Calculated properties

TlNiGaF6 (P312) by GGA-PBEsol => net magnetic moment μ 0.22 Bohr magnetons per atom
TiCu2Al (P4/mmm), P4/mmm order with 33% unlike pairs by r²SCAN => calculated bandgap energy 0.00 eV
fergusonite lutetium tantalate (C2/c, no. 15), biaxially strained by -1% in the (100) plane by GGA-PBEsol => orientationally averaged effective hole mass (harmonic average) 1.869 m₀, energy difference ΔE with respect to the unstrained lattice 2.912 meV/atom, average in-plane stress (tensile positive) -3.646 GPa
Sr3Ge2O7 (I4/mmm, no. 139), -3% strain applied along the [110] axis by HSE => calculated minimum direct energy gap 3.966 eV
Zn8SeTe7 (Pmm2), +3.6% shear strain between [100] and [001] by optB88-vdW+U => median energy of optical transitions 4.362 eV, energy difference ΔE with respect to the unstrained lattice 3.405 meV/atom, τ 1.072 GPa
beta-molybdenum disilicide, under uniaxial strain of -1.5% in the [11-20] direction, other dimensions fixed by PET-MAD-S 1.6 (machine-learned potential) => energy difference ΔE with respect to the unstrained lattice 3.350 meV/atom, σ (uniaxial, tension positive) -5.584 GPa
NbMnC (P-62m, no. 189), in the unit cell of HfMnC by GGA-PBEsol => near-Fermi-level density of states (DOS, window half-width ≈ 0.2 eV) 0.674 states/eV per atom
Au8Ag (I4/mmm, no. 139) by SevenNet-l3i5 (machine-learned potential) => wavenumber of the lowest-lying optical phonon at the Brillouin zone centre (negative if imaginary) 57.81 1/cm
BaMo2O4 (Imma, no. 74) by r²SCAN => largest local spin magnetic moment μ_spin 2.294 μ_B
Ca2MnO4 (dicalcium manganate) (I4/mmm, no. 139) by HSE (remark: not the ground state) => net magnetic moment μ 0.43 Bohr magnetons per atom
Ta3NbRu3Co (Amm2, no. 38), strained +3% in shear between [100] and [001] by GGA-PBEsol => calculated bandgap energy 0.00 eV
AgCuZnSiTe4 (I-4, no. 82) by GGA-PBEsol => average volume per atom 27.5 Å3/atom